Computed values

Within SOGGA, yttrium gallium nitride (YGaN2) (space group P3121) is found to have a mean electron mass of 0.44 electron masses. BaSr5Mg4 (space group P4/mmm) was studied in TM, where its density of states within about 0.4 eV of the Fermi level equals 1.091 states/eV per atom.